Crystal; Space group; Case; Functional; Remark; Result
AlH2F adsorbed on Al-terminated D023-ZrAl3(110); -; -; optB88-vdW//rev-vdW-DF2; the same calculation in rev-vdW-DF2 missed its lab check; "adsorption energy (negative if bound) -2.00 eV; formation energy (against Al(s), HF(g) and H2(g)) -2.67 eV"
(-111) face of monoclinic-phase HfO₂ hydroxylated to 2.3 terminal and 2.3 bridging OH nm⁻² with 2.3 coadsorbed H₂O nm⁻²; -; "surface O atom (bonded to H and Hf, and to Ti of the adsorbate; donating an H bond to O; 0.1 Å below the adsorbate-free surface's top heavy atom) beside the adsorbed product of the step O-H* + Ti(OiPr)4 → O-Ti(OiPr)3* + iPrOH, coverage 0.76 per nm²"; PBEsol ΔSCF on r²SCAN+rVV10 geometries; "its lab check passed, but had no case like this; the product may have lower forms"; "core-level O 1s binding energy (from the vacuum level of the adsorbate-free surface, calibrated to one measured line) 535.80 eV; core-level O 1s binding-energy shift (relative to the substrate's own line) 0.91 eV"
OsSi; Pm-3m; free-standing 0.57 nm diameter [100] nanowire, 6 atoms per repeat, as Os3Si3; PBEsol + non-self-consistent spin-orbit coupling on rescaled r²SCAN geometries; "functionals differ widely on its moments; its moments gain little, and may vanish with more k-points; run without spin, though it may be magnetic"; density of states at the Fermi level 0.680 states/(eV atom)
(101)-oriented α-cristobalite SiO₂ with 4.9 × 10¹⁴ surface NH₂ groups/cm²; -; "Cl atom (in AlCl2; bonded to Al; one of 2 alike) of the adsorbed product of the step N-H* + AlCl3 → N-AlCl2* + HCl, coverage 0.61 per nm²"; r²SCAN+rVV10; "one of several forms of this termination; the surface is metastable, as it has a lower form; the product may have lower forms"; "bond length Cl-Al 2.14 Å; height above the adsorbate-free surface's top heavy atom 2.3 Å"
aqueous cleavage of the Sn-O bond of Sn(OH)3-OGa(OH)2(H2O) (a cluster model of an oxide of In, Ga, Zn or Sn, such as IGZO or ITO) by oxalic acid; -; 3 further explicit waters, etchant at 1 mol/L, a path on which the metal first binds the new group; ωB97M-V/SMD//B3LYP-D4; "this method missed its lab check; rough, as its top isn't a saddle; the metal has fewer neighbors than in many solids, so may react far more easily than its film; the metal may hold too few waters; ωB97M-V's barriers on metals are below measured ones; forms with a further bridge, which can be much lower, were left out"; "gas-phase electronic part of the Gibbs energy barrier at 25 °C -58.0 kJ/mol; continuum solvation part of the Gibbs energy barrier at 25 °C 108.4 kJ/mol; zero-point part of the Gibbs energy barrier at 25 °C 2.2 kJ/mol; entropic (-TΔS) part of the Gibbs energy barrier at 25 °C 3.9 kJ/mol"
NH₂/NH-terminated β-Si₃N₄(0001) (6.0 NH₂/nm², 6.0 NH/nm²); -; "etch step (*N)2(*NH)Zr(NH2) + HF(g) + H2O(g) → (*N)2(*NH)ZrF + H2O(g) + NH3(g) (HF replacing NH2, with H2O as the proton's relay; Zr in place of the reacting Si atom; the site also has a dative bond to *NH), 1.50 nm² cell"; HSE06-D3(BJ)//r²SCAN+rVV10; "not checked against measurements; a proton is already shared or passed in the adsorbed state"; co-adsorption energy of both molecules before reaction (negative if bound) -1.39 eV
wurtzite OZn; -; Pb-on-Zn substitution, charge +1, spin 1/2, about C3v symmetry, nucleus: Zn with 4 O at 1.95 to 2.01 Å, 3.31 Å from the atom with the most spin, mean of 3 alike; r²SCAN on HSE06 geometries; the isotropic part lacks core polarization; "isotropic ⁶⁷Zn hyperfine coupling a -3.41 MHz; axial ⁶⁷Zn hyperfine coupling b (A∥ = a + 2b) 0.44 MHz"
reaction of adsorbed MoBr₂ with adsorbed H to form adsorbed MoBr and adsorbed HBr on the Si-terminated (110) facet of Mo₅Si₃; -; -; harmonic transition-state theory on r²SCAN+rVV10//rev-vdW-DF2; "the same calculation in rev-vdW-DF2 missed its lab check on barriers; no saddle, and the path may rise further"; "log10 of the forward rate constant in s⁻¹ (200 °C, per site at unit coverages) -13.8; log10 of the forward rate constant in s⁻¹ (300 °C, per site at unit coverages) -8.8; log10 of the forward rate constant in s⁻¹ (400 °C, per site at unit coverages) -5.2; log10 of the backward rate constant in s⁻¹ (300 °C, per site at unit coverages) 13.1"
tetragonal ordered Mg₀.₅Zn₀.₅Se; P-4m2; Na-on-Mg substitution, an ordered alloy; DD-RSH-CAM; "a charge may not be stable; this method missed its lab check"; highest stable charge 2 e
Ge(100)-(2×1):H with one H per dimer atom; -; etch step (*Ge)2(*GeH)GeCl + H2O(g) → (*Ge)2GeCl(OH) + *GeH2 (H2O breaking the Ge-Ge dimer bond), 1.28 nm² cell; RPBE//r²SCAN+rVV10; r2SCAN+rVV10 missed its lab check on barriers; "activation barrier (from the adsorbed state) 1.44 eV; transition-state energy (relative to the separated reactants) 1.44 eV; reverse barrier 0.89 eV"
Si-C bond oxidation of Si(OH)F₂-CH₂SiH₃ (cluster model for SiC or SiCO) by aqueous HO₂⁻; -; 3 further explicit waters, etchant at 1 mol/L, multistep oxidation; LC-ωPBE-D3(BJ)/SMD//B3LYP-D4; this method missed its lab check; "Gibbs energy of the reactant complex relative to the separated reactants (25 °C) -22.1 kJ/mol; Gibbs energy of the first transition state relative to the separated reactants (Si-O forms, 25 °C) 17.5 kJ/mol; Gibbs energy of the intermediate relative to the separated reactants (adduct, 25 °C) -15.5 kJ/mol; Gibbs energy of the second transition state relative to the separated reactants (C-O forms, Si-C breaks and O-O breaks, 25 °C) 119.3 kJ/mol; Gibbs energy of the product complex relative to the separated reactants (25 °C) -341.9 kJ/mol"
free pair of neutral technetium and rhenium atoms; -; lowest electronic state found, relative to the separate atoms; scalar-relativistic LDA; not checked against measurements; "interaction energy (0.8 Å apart) 634.8 eV; interaction energy (0.9 Å apart) 370.7 eV; interaction energy (1 Å apart) 218.0 eV"
cubic Y2O3; Ia-3; Al on Y's site, charge +2, C2 symmetry; RPBE at r²SCAN's lattice; -; mean distance from Al to 4 O neighbours (for the defect's Al) 1.855 Å
cubic Fe; Im-3m; (100) cleavage with H occupying interstitial sites on the fracture plane, 3.22 H per nm² or 1 per 4 primitive cells of the plane, neutral cell, cut between atomic planes 1.39 Å apart, with H on the relaxed surface after cleaving; DFT (PBEsol); -; work function (of the face with H) 3.99 eV
the reaction CH2CH* → CH2C* + H* on Ir(100); -; -; rev-vdW-DF2; not checked against measurements; reaction energy (each species adsorbed separately) -0.22 eV
zircon-type HfO₄Si; -; N-on-O substitution, net spin 0 μB at charge +1 and 1 μB at charge 0; DD-r²SCAN; "one charge is never the lowest (negative U); the same atoms are lower as another defect; the spin is unsure; a lower electronic state was found; one vibration describes it poorly; such values missed their lab check"; "Huang Rhys factor (charge +1, from the geometry of charge 0) 31; effective phonon energy (charge +1, along the +1/0 configuration coordinate) 70 meV; Huang Rhys factor (charge 0, from the geometry of charge +1) 140; effective phonon energy (charge 0, along the +1/0 configuration coordinate) 36 meV; emission width at 0 K (electron capture at charge +1) 0.86 eV"
the reaction CH3CH2OH* → CH3CH2O* + H* on Mo(110) precovered with 5.3 I per nm²; -; 1.12 nm² cell; harmonic transition-state theory on r²SCAN+rVV10//rev-vdW-DF2; "the same calculation in rev-vdW-DF2 missed its lab check on clean surfaces' barriers; the layer rearranges into a higher form than its reference, and a lower one may exist"; "log10 of the forward rate constant in s⁻¹ (200 °C) 8.8; log10 of the forward rate constant in s⁻¹ (300 °C) 9.5; log10 of the forward rate constant in s⁻¹ (400 °C) 10.0; log10 of the backward rate constant in s⁻¹ (300 °C, per site at unit coverages) 0.6"
In-Ga-Zn oxide (amorphous, 1:3:2 metal atomic ratio); -; "Zn atom (bonded to 4 O; 2.14 Å from the defect) at an O vacancy (charge +2; the missing O was bonded to 1 In, 1 Ga and 2 Zn; nearest metals Ga at 2.0 Å, Zn at 2.1 Å, Zn at 2.5 Å, In at 2.7 Å and Ga at 3.5 Å)"; LAK on r²SCAN geometries; "such values missed their lab check; a learned potential made the glass; includes a lasting rearrangement of the glass"; quadrupole coupling C_Q of ⁶⁷Zn 30.2 MHz
beta-Ga₂O₃; C2/m; Li–Sn complex (Li_Ga–Sn_Ga), in its lowest form at each charge; DD-r²SCAN; not checked against measurements; "lowest principal value of the elastic dipole (positive if it expands the crystal) (charge -1, Fermi level at the valence band top) 9.1 eV; middle principal value of the elastic dipole (positive if it expands the crystal) (charge -1, Fermi level at the valence band top) 10.0 eV; highest principal value of the elastic dipole (positive if it expands the crystal) (charge -1, Fermi level at the valence band top) 11.4 eV"
Al7BN8; Cm; interstitial W, an ordered alloy; r²SCAN with HSE06 band edges; "a lower state may be missing; spin-orbit coupling matters here, and is left out; less sure for a partly filled d or f shell; the host's gap may be too narrow"; "transition level above valence band (+2/+1) 1.79 eV; transition level below conduction band (+2/+1) 3.29 eV; transition level above valence band (+1/0) 2.39 eV; transition level below conduction band (+1/0) 2.69 eV; transition level above valence band (0/-1) 4.50 eV; transition level below conduction band (0/-1) 0.58 eV"
interstitial C in a stack of monoclinic HfO₂(010) between TiN(001) electrodes with 7.5 extra O per nm²; -; 0.7 Å from the electrode's outer plane at interface 1, 9.4×10¹³ per cm²; r2SCAN meta-GGA; "one site in one model; not checked against measurements"; formation energy at the electrode's Fermi level (against graphite) 1.72 eV
AlH3(N(CH3)3) adsorbed on Al/Cu-terminated η2-CuAl(001) (axes b < c < a); -; -; detailed balance with unit sticking on r²SCAN+rVV10//rev-vdW-DF2; the same calculation in rev-vdW-DF2 missed its lab check on binding energies; "log10 of the desorption rate constant in s⁻¹ (200 °C) -7.4; log10 of the desorption rate constant in s⁻¹ (300 °C) -3.0; log10 of the desorption rate constant in s⁻¹ (400 °C) 0.1"
gaseous HfCp(OH); -; name: (cyclopentadienyl)(hydroxo)hafnium; binary-encounter-Bethe (BEB) theory on G0W0 levels//ωB97X-D3(BJ); "not checked against measurements; spin-contaminated"; "peak total electron-impact ionization cross section 20.3 Å²; electron energy at the peak of the ionization cross section 66 eV"
gas-phase dissociative electron attachment e⁻ + SiF3(NHtBu) → SiF3 + NHtBu⁻; -; -; CCSD(T)//ωB97X-D3(BJ); not checked against measurements; thermochemical threshold energy at 0 K 4.11 eV